Crystal & Symmetry & System & Functional & Remark & Result \\
\hline
zinc-blende ZnS & F$\bar{4}$3m, cubic & $\mathrm{V_{Zn}}$–$\mathrm{V_{Zn}}$ center, net charge -2 e & r²SCAN & such values missed their lab check, which had only other elements & initial-state S 2p core-level shift ΔE$_B$ with respect to the perfect crystal for the atom at 3.9 Å from the defect centre -1.54 eV; initial-state Zn 2p core-level binding-energy shift relative to the perfect crystal, averaged over 2 atoms 4.2 Å from the defect center -0.94 eV; initial-state Zn 2p core-level binding-energy shift relative to the perfect crystal, averaged over 2 atoms 4.9 Å from the defect center -0.95 eV; initial-state Zn 2p core-level binding-energy shift relative to the perfect crystal, averaged over 2 atoms 5.0 Å from the defect center -0.84 eV; initial-state Zn 2p core-level shift ΔE$_B$ with respect to the perfect crystal for the atom at 5.6 Å from the defect centre -0.86 eV; initial-state Zn 2p core-level shift ΔE$_B$ with respect to the perfect crystal for the atom at 6.0 Å from the defect centre 0.18 eV \\
2H-molybdenum disulfide & - & $\mathrm{Cl_{S}}$–$\mathrm{V_{Mo}}$ center, polytype 2H, measured unit-cell dimensions, charge q = -3 & r²SCAN & such values missed their lab check, which had only other elements & initial-state S 2p core-level shift ΔE$_B$ with respect to the perfect crystal for the atom at 2.4 Å from the defect centre -2.03 eV; initial-state Mo 3d core-level binding-energy shift relative to the perfect crystal, averaged over 2 atoms 2.5 Å from the defect center -1.10 eV; initial-state S 2p core-level binding-energy shift relative to the perfect crystal, averaged over 2 atoms 2.6 Å from the defect center -2.06 eV; initial-state S 2p core-level shift ΔE$_B$ with respect to the perfect crystal for the atom at 3.3 Å from the defect centre -1.08 eV; initial-state S 2p core-level shift ΔE$_B$ with respect to the perfect crystal for the atom at 3.4 Å from the defect centre -1.09 eV; initial-state Mo 3d core-level binding-energy shift relative to the perfect crystal, averaged over 2 atoms 3.5 Å from the defect center -1.37 eV \\